Crystal, Functional, Work of separation [J/m²], Shortest distance across [Å], Interface dipole [eV]
tetragonal HgCdTe2 (100) [zincblende (110)] covered by cubic PtP2 (110), r2SCAN+rVV10, 0.88, 2.47, 0.67